First-principles data

Compound & Space group & System & Theory & Remark & Result \\
\hline
half-Heusler ScNiSb & - & Ag$_{Ni}$, x_Ag = 12.5% & LAK & doubtful & total magnetic moment per cell 0.242 μB; maximum local spin moment 0.022 μB \\
SnSiC$_{2}$ & P3m1, trigonal & neutral V$_{Sn}$ (site 2 of 3), cell size N$_{atoms}$ = 36 & PBE & doubtful: the moment doesn't fit the electron count, so bands are partly filled on this k-mesh & total magnetic moment per cell 2.247 μB; maximum local spin moment 0.209 μB \\
Mg$_{2}$Zn$_{2}$SSe$_{3}$ & P3m1, trigonal & Al$_{Zn}$ (next to 4 Se), x_Al = 25% & HSE06 & doubtful & total magnetic moment per cell 0.375 μB; maximum local spin moment 0.093 μB \\
HfVO$_{4}$ & Pmn2$_{1}$, orthorhombic & neutral Hf$_{V}$, cell size N$_{atoms}$ = 24 & PBEsol+U & - & total magnetic moment per cell 3 μB; maximum local spin moment 1.053 μB \\
H$_{4}$PF & P6$_{3}$mc, hexagonal & neutral V$_{H}$ (next to 1 P), cell size N$_{atoms}$ = 36 & PBE+D3 & - & total magnetic moment per cell 1 μB; maximum local spin moment 0.422 μB \\
Mg4SeTe3 & P-4m2 & P substituting for Se, 1 in 4 & r2SCAN & - & total magnetic moment per cell 1.002 μB; maximum local spin moment 0.313 μB \\
CdI2-type MgBr$_{2}$ & - & Se$_{Br}$, biaxial ε$_{∥}$ = -0.5% on (0001), doping level 1/18 & BLYP+D3(BJ) & - & total magnetic moment per cell 1 μB; maximum local spin moment 0.706 μB \\
GeSi$_{5}$N$_{8}$ & Pm, monoclinic & C$_{N}$ (site 8 of 8), 1 out of 24 & PBEsol & - & total magnetic moment per cell 1 μB; maximum local spin moment 0.358 μB \\
VOF & R-3m, rhombohedral & Ti$_{V}$, 1 out of 8 & PBEsol & - & total magnetic moment per cell 15 μB; maximum local spin moment 1.957 μB \\
Hf$_{2}$GeSiO$_{8}$ & I-4m2, tetragonal & neutral V$_{Hf}$ (site 2 of 2), cell size N$_{atoms}$ = 48 & AM05 & - & total magnetic moment per cell 4.004 μB; maximum local spin moment 0.319 μB \\
MoSeTe & P-6m2 & neutral Se-on-Mo antisite (next to 6 Se), 24-atom cell & LDA & doubtful & total magnetic moment per cell 0.000 μB \\
HfTi$_{2}$Si$_{3}$C$_{6}$ & P31m, trigonal & B$_{C}$ (next to 3 Si and 1 Ti), x_B = 5.56% & PBE & - & total magnetic moment per cell 1 μB; maximum local spin moment 0.191 μB \\
ScGaAl2O6 & R3 & neutral Sc vacancy, 40-atom cell & PBE & doubtful & total magnetic moment per cell 3 μB \\
cubic SrTiO$_{3}$ & Pm-3m, cubic & neutral V$_{O}$, cell size N$_{atoms}$ = 40 & PBEsol & doubtful: the moment doesn't fit the electron count, so bands are partly filled on this k-mesh & total magnetic moment per cell 1.123 μB; maximum local spin moment 0.121 μB \\
beta-Si3N4 & P63/m & neutral N vacancy (site 1 of 2), 28-atom cell & PBE & doubtful & total magnetic moment per cell 0.999 μB; maximum local spin moment 0.103 μB \\
CoNiTi$_{2}$O$_{6}$ & R3, rhombohedral & Fe$_{Co}$, 1 out of 4 & PBE & - & total magnetic moment per cell 21 μB; maximum local spin moment 3.487 μB \\